When a Ga atom (neighbours O at 1.82, 1.89, 1.95, 2.04 and 2.04 Å; nearest metal Ga at 3.11 Å; 2.0 Å from the defect) at an O vacancy (charge +2; the missing O was bonded to 3 Ga; nearest metals Ga at 1.7 Å, Ga at 2.0 Å, Ga at 2.0 Å, Ga at 3.0 Å and Ga at 3.5 Å) in Ga2O3 in the amorphous phase is calculated with LAK on r2SCAN geometries (remark: such values missed their lab check; a learned potential made the glass; includes a lasting rearrangement of the glass; the sign means little, as η is near 1), the ⁷¹Ga QCC (C_Q) is -9.6 MHz and the quadrupole asymmetry parameter η is 0.97.
We ran r²SCAN on a Ga atom (neighbours O at 1.81, 1.82 and 1.92 Å; H at 1.65 Å; nearest metal In at 3.14 Å; 1.65 Å from the defect) at an O vacancy holding one H (charge +1; as H on metal; the missing O was bonded to 2 In and 1 Ga; nearest metals Ga at 1.7 Å, In at 2.0 Å, In at 2.4 Å, Ga at 3.3 Å and Zn at 3.8 Å) in low-density amorphous InGaZnO4 (4.75 g/cm³) (remark: such values missed their lab check; a learned potential made the glass) and found that its ⁷¹Ga QCC (C_Q) is 22.1 MHz and its quadrupole asymmetry parameter η is 0.47.
We ran HSE06 on r2SCAN geometries on a Ga atom (bonded to 5 O; 3.04 Å from the defect) at an O vacancy holding one H (charge -1; as H on metal; the missing O was bonded to 3 Ga; nearest metals Ga at 1.3 Å, Ga at 2.0 Å, Ga at 2.4 Å, Ga at 3.0 Å and Ga at 3.5 Å) in amorphous gallium-zinc oxide (5:1 Ga:Zn) (remark: such values missed their lab check; a learned potential made the glass; metals trap two of the electrons, and in HSE06 such forms are almost never as stable as charge +1) and found that its ⁷¹Ga QCC (C_Q) is -23.1 MHz.
When a Ga atom (bonded to 4 O; 2.67 Å from the defect) at an O vacancy holding two H (charge +2; as one H on metal and a hydroxyl; the missing O was bonded to 2 In and 1 Ga; nearest metals Ga at 1.9 Å, In at 2.1 Å, In at 2.2 Å, Ga at 3.2 Å and Ga at 3.2 Å) in amorphous In-Ga-Zn-O (In:Ga:Zn = 1:3:2) is calculated with HSE06 on r2SCAN geometries (remark: such values missed their lab check; a learned potential made the glass), the ⁷¹Ga QCC (C_Q) is 18.7 MHz.
When a Ga atom (bonded to 4 O at 1.81 to 1.90 Å) (the higher in coupling of 2 such) in amorphous indium-gallium oxide (3:1 In:Ga) (quenched sample no. 2, free of defects) is calculated with HSE06 on r2SCAN geometries (remark: such values missed their lab check; a learned potential made the glass), the ⁷¹Ga QCC (C_Q) is 16.5 MHz.
When a Ga atom (bonded to 5 O; to 6 O without the defect; 3.71 Å from the defect) at an O vacancy (charge 0; the missing O was bonded to 1 In and 2 Ga; nearest metals Ga at 1.4 Å, Ga at 2.0 Å, In at 2.1 Å, Ga at 3.4 Å and Ga at 3.4 Å) in amorphous indium-gallium oxide (1:2 In:Ga) is calculated with HSE06 on r2SCAN geometries (remark: such values missed their lab check; a learned potential made the glass; the sign means little, as η is near 1), the ⁷¹Ga QCC (C_Q) is 16.2 MHz.
When a Ga atom (neighbours O at 1.79, 1.84 and 1.85 Å; H at 1.60 Å; nearest metal Ga at 2.98 Å; 1.6 Å from the defect) at an O vacancy holding one H (charge +1; as H on metal; the missing O was bonded to 2 In and 1 Ga; nearest metals Ga at 1.7 Å, In at 2.1 Å, In at 2.8 Å, Ga at 3.1 Å and Ga at 3.2 Å) in amorphous indium-gallium oxide (1:1 In:Ga) is calculated with LAK on r2SCAN geometries (remark: such values missed their lab check; a learned potential made the glass), the ⁷¹Ga QCC (C_Q) is 7.0 MHz and the quadrupole asymmetry parameter η is 0.52.